Calculated properties

Formula  Space group  Functional  Volume [Å3/atom]
LaW9O28  P6mm, no. 183  r2SCAN+U  14.8